Computed values

Crystal & Space group & Case & Functional & Remark & Result \\
\hline
InScSTe$_2$ & - & 2D sheet, under an in-plane biaxial strain of -1% & HSE06 hybrid DFT & doubtful & E$_{vac}$ − E$_{VBM}$ 5.16 eV \\
YTl$_3$ & Pm$\bar{3}$m & lattice parameters set to YIn$_3$ values & WC & - & N(E) within ~0.2 eV of E$_F$ 0.422 states/eV per atom \\
beta-LiAl & - & at 5 GPa & DFT (PBEsol) & - & N(E) within ~0.2 eV of E$_F$ 0.169 states/eV per atom; mean magnitude of the group velocity on the Fermi surface 5.421 10⁵ m/s \\
ZrTi$_3$Si$_4$ & Pmm2 & at 5 GPa & DFT (PBE) & - & largest Si–ligand distance in the first coordination shell 2.896 Å; relative volume variation -5.344 % \\